compound & space group & theory & result \\
\hline
Zr$_{4}$C$_{2}$O & C2/m & DFT-r2SCAN & clean-limit coherence length (r2SCAN) 2268 nm; intrinsic London penetration depth calculated with r²SCAN 72 nm; λ$_{ep}$⟨(ħω)²⟩ with the r²SCAN functional 480 meV²; logarithmically averaged phonon energy ħω_log 28.4 meV \\
VHfB$_{4}$ & P6/mmm & DFT-r2SCAN & clean-limit coherence length (r2SCAN) 3429 nm; intrinsic London penetration depth calculated with r²SCAN 39 nm; λ$_{ep}$⟨(ħω)²⟩ with the r²SCAN functional 967 meV²; logarithmically averaged phonon energy ħω_log 39.8 meV \\
Sn$_{5}$Ir$_{3}$Er$_{2}$ & Cmc2$_{1}$ & DFT-r2SCAN & clean-limit coherence length (r2SCAN) 2470 nm; intrinsic London penetration depth calculated with r²SCAN 72 nm; λ$_{ep}$⟨(ħω)²⟩ with the r²SCAN functional 68 meV²; Allen-Dynes logarithmic average frequency ω$_{ln}$ calculated with the r2SCAN functional 10.4 meV \\
BaAg3Al5 & Cmcm & DFT-r2SCAN & clean-limit coherence length (r2SCAN) 861 nm; intrinsic London penetration depth calculated with r²SCAN 60 nm; λ$_{ep}$⟨(ħω)²⟩ with the r²SCAN functional 162 meV²; Allen-Dynes logarithmic average frequency ω$_{ln}$ calculated with the r2SCAN functional 12.8 meV \\
ThCu2In & Fm-3m & DFT-r2SCAN & clean-limit coherence length (r2SCAN) 766 nm; intrinsic London penetration depth calculated with r²SCAN 45 nm; λ$_{ep}$⟨(ħω)²⟩ with the r²SCAN functional 54 meV²; Allen-Dynes logarithmic average frequency ω$_{ln}$ calculated with the r2SCAN functional 7.4 meV \\
platinum digermanide & Pnnm & DFT-r2SCAN & clean-limit coherence length (r2SCAN) 1127 nm; intrinsic London penetration depth calculated with r²SCAN 55 nm; λ$_{ep}$⟨(ħω)²⟩ with the r²SCAN functional 127 meV²; Allen-Dynes logarithmic average frequency ω$_{ln}$ calculated with the r2SCAN functional 12.7 meV; depairing current density J$_{d}$ of the defect-free crystal 3 MA/cm² \\
PtErGe & Pnma & DFT-r2SCAN & clean-limit coherence length (r2SCAN) 620 nm; intrinsic London penetration depth calculated with r²SCAN 58 nm; λ$_{ep}$⟨(ħω)²⟩ with the r²SCAN functional 83 meV²; Allen-Dynes logarithmic average frequency ω$_{ln}$ calculated with the r2SCAN functional 11.0 meV \\
Hf$_{4}$AlN$_{3}$ & P6$_{3}$/mmc & DFT-r2SCAN & clean-limit coherence length (r2SCAN) 754 nm; intrinsic London penetration depth calculated with r²SCAN 79 nm; λ$_{ep}$⟨(ħω)²⟩ with the r²SCAN functional 638 meV²; Allen-Dynes logarithmic average frequency ω$_{ln}$ calculated with the r2SCAN functional 26.4 meV \\
Al$_{4}$CaSr & F$\bar{4}$3m & DFT-r2SCAN & clean-limit coherence length (r2SCAN) 1949 nm; intrinsic London penetration depth calculated with r²SCAN 42 nm; λ$_{ep}$⟨(ħω)²⟩ with the r²SCAN functional 231 meV²; Allen-Dynes logarithmic average frequency ω$_{ln}$ calculated with the r2SCAN functional 21.9 meV \\
SnNi$_{2}$Er$_{2}$ & P4/mbm & DFT-r2SCAN & clean-limit coherence length (r2SCAN) 3031 nm; intrinsic London penetration depth calculated with r²SCAN 55 nm; λ$_{ep}$⟨(ħω)²⟩ with the r²SCAN functional 70 meV²; logarithmically averaged phonon energy ħω_log 11.7 meV \\
Pr$_{4}$Pb$_{2}$Cl$_{3}$ & P$\bar{3}$m1 & DFT-r2SCAN & clean-limit coherence length (r2SCAN) 521 nm; intrinsic London penetration depth calculated with r²SCAN 117 nm; λ$_{ep}$⟨(ħω)²⟩ with the r²SCAN functional 62 meV²; Allen-Dynes logarithmic average frequency ω$_{ln}$ calculated with the r2SCAN functional 8.9 meV \\
ThSbTe & P4/nmm & DFT-r2SCAN & clean-limit coherence length (r2SCAN) 6044 nm; intrinsic London penetration depth calculated with r²SCAN 56 nm; product λ⟨ω²⟩ of EPC constant and mean square phonon frequency 53.8 meV²; Allen-Dynes logarithmic average frequency ω$_{ln}$ calculated with the r2SCAN functional 10.7 meV \\
AlTi$_{4}$N$_{2}$ & Cmcm & DFT-r2SCAN & clean-limit coherence length (r2SCAN) 1858 nm; intrinsic London penetration depth calculated with r²SCAN 74 nm; λ$_{ep}$⟨(ħω)²⟩ with the r²SCAN functional 528 meV²; logarithmically averaged phonon energy ħω_log 31.6 meV \\